Formula  Space group  Case  Functional  Remark  Result
Al3GaIn2As6  P3m1  neutral V(Al) defect (site 1 of 3), vs. pure elements, 36 atoms/cell  PBEsol  doubtful  defect formation energy 2.73 eV
Sb2TaVO8  Cm  -  PBEsol  -  volume 12.9 Å³ per atom
Ga6YCa2 (10-10) surface  P6/mmm  6.3-Å-thick slab  r2SCAN  -  work function 3.97 eV
RuIr2Co9  P-6m2  -  PBEsol  -  elastic constant C13 136.5 GPa; elastic constant C33 425.3 GPa; elastic constant C44 113.4 GPa; largest spin moment on one atom 1.723 μB; Poisson's ratio (Hill average) 0.279
Co2Cu2In3Sb3 (11-20) surface  P3m1  6.2-Å-thick slab  LDA  -  density of states within about 0.2 eV of the Fermi level 0.500 states/eV per atom
Hf6CuZn5  C2/m  Ga substituting for Zn (site 1 of 3), 1 in 10  r2SCAN  -  density of states within about 0.4 eV of the Fermi level 0.530 states/eV per atom
ZnCa4Sr3 (1 1 0) surface  P4/mmm  8.2-Å-thick slab  HSE06  -  work function 2.66 eV
RhCrTi2 (1 1 0) surface  P4/mmm  4.2-Å-thick slab  HSE12  -  density of states within about 0.2 eV of the Fermi level 0.702 states/eV per atom
ZnCu6O8  I4/mmm  P(O) defect, sublattice concentration 1/16  r2SCAN  -  density of states within about 0.4 eV of the Fermi level 0.391 states/eV per atom
SnCu3  -  (001)-cut slab, around 10 angstroms thick, outermost tin swapped out for titanium  PBEsol  -  mean distance to the nearest neighbour 2.521 Å; height between the outermost atoms 7.582 Å; distance from a replaced site to the nearest atom of the rest of the film 2.548 Å
Cu2SiS3  Cmc21  Ni(Cu) defect, sublattice concentration 1/12  PBEsol  -  net spin moment of the cell 1 μB; largest spin moment on one atom 0.564 μB
Ga2Al3InN6  P1  -  PBEsol  -  volume 11.5 Å³ per atom
Sn2Cd6S4TeSe3  Fmm2  -  PET-OMat-S (machine-learned potential)  -  energy of formation -0.44 eV per atom
Ni3Ti2  Cmcm  -  r2SCAN+rVV10  -  density of states within about 0.4 eV of the Fermi level 0.704 states/eV per atom
CuCaAs (11-20) surface  P-6m2  6.1-Å-thick slab  mBEEF  -  density of states within about 0.2 eV of the Fermi level 0.113 states/eV per atom
Mg2Si3O8 (1 1 0) surface  C2/m  9.4-Å-thick slab  r2SCAN  -  ionization potential 7.64 eV
Ag2PtMg6 (10-11) surface  P-3m1  11.0-Å-thick slab  WC  -  work function 2.83 eV
Tl2Se5  -  (010)-cut slab, around 12 angstroms thick, outermost selenium swapped out for tellurium  HISS+SOC  -  electron affinity 4.05 eV
Cr3V13  Amm2  neutral H(i) defect, supercell size: 32 atoms  TM  -  density of states within about 0.4 eV of the Fermi level 1.314 states/eV per atom
Ca4BaTe3Se2  Cm  -  PET-OMAD-S (machine-learned potential)  -  volume 30.7 Å³ per atom
In5N2AsSb2  Cm  (010) surface, 8.0 Å film  PET-MAD-S 1.6 (machine-learned potential)  -  surface energy 0.44 J/m²
MoZrO5  C2/c  -  CHGNet 0.3.0+D3(BJ) (machine-learned potential)  -  volume 16.3 Å³ per atom
Ir2LaB2N  I4/mmm  P(N) defect, sublattice concentration 1/5  r2SCAN  doubtful  substitution energy 1.94 eV
SnNb5 (1 0 0) surface  Cmmm  4.6-Å-thick slab  HSE06  doubtful  work function 4.50 eV
FeB2 (10-10) surface  P63/mmc  7.2-Å-thick slab  MACE-MPA-0 (machine-learned potential)  -  surface energy 2.26 J/m²
ordered BeSe0.5Te0.5 (1 1 0) surface  I-42d  5.7-Å-thick slab  HSE03  -  calculated smallest direct gap 2.076 eV
VMoW2O8 (0 1 0) surface  Cmm2  3.4-Å-thick slab  r2SCAN  doubtful  work function 5.63 eV
BaAuGe  P-6m2  (11-20) surface, 4.4 Å film  LDA  -  density of states within about 0.2 eV of the Fermi level 1.164 states/eV per atom
BaTa2Se2S4  Cm  -  PET-MAD-S 1.6 (machine-learned potential)  -  elastic Debye temperature 186.7 K
AgPt5Mg6  -  (001)-cut slab, ~14 Å thick ({101} of the parent tetragonal lattice), outermost Mg replaced by In  HISS  -  calculated band gap 0.00 eV
Ag3Pt2La  P6/mmm  neutral V(La) defect, supercell size: 36 atoms  vdW-DF-C09  -  density of states within about 0.4 eV of the Fermi level 0.345 states/eV per atom
Zn2Cd3Se3Te2  P1  In(Zn) defect (next to 3 Se and 1 Te), sublattice concentration 1/6  r2SCAN  doubtful: the moment doesn't fit the electron count, so bands are partly filled on this k-mesh  net spin moment of the cell 0.833 μB; largest spin moment on one atom 0.190 μB